crystal; case; method; remark; result
amorphous phase of InGaZnO₄ (270 K/ps quench); metal atom (of those within 4 Å) whose 1s level changes most at an O vacancy (charge +2); r2SCAN; "such values missed their lab check, which had only other elements; a learned potential made the glass; some sites aren't minima in HSE06; some sites include a lasting rearrangement of the glass"; "mean abs(C_Q) of ¹¹⁵In over 13 sites where the atom is In 290 MHz; smallest absolute ¹¹⁵In quadrupole coupling constant C_Q among 13 sites where the atom is In 131 MHz; largest absolute ¹¹⁵In quadrupole coupling constant C_Q among 13 sites where the atom is In 504 MHz; standard deviation (1σ) of the magnitude of the ¹¹⁵In quadrupolar coupling constant C_Q over 13 In sites 104 MHz; mean magnitude of the ¹¹⁵In quadrupolar coupling constant C_Q over the 4 sites coordinated by 4 O 375 MHz; mean magnitude of the ¹¹⁵In quadrupolar coupling constant C_Q over the 7 sites coordinated by 5 O 272 MHz"
amorphous multicomponent oxide with In, Ga and Zn cations in a mole ratio of 4:2:3; "metal with a share of the trapped electrons at interstitial H (charge -1; with two electrons trapped on metals)"; r2SCAN; "such values missed their lab check, which had only other elements; a learned potential made the glass; most sites may ionize in a larger cell; some sites include a lasting rearrangement of the glass; most sites are probably less stable than at charge +1"; mean magnitude of the ¹¹⁵In quadrupolar coupling constant C_Q over the 5 sites coordinated by 5 O 135 MHz